First-principles data

trigonal Au2Bi6Pt (P-31m, trigonal), 197Au Mössbauer spectrum
functional: r2SCAN+rVV10
quadrupole splitting (Au): -0.27 mm/s
field gradient Vzz (Au): -2.58 ×10²¹ V/m²
field gradient's asymmetry (Au): 0.00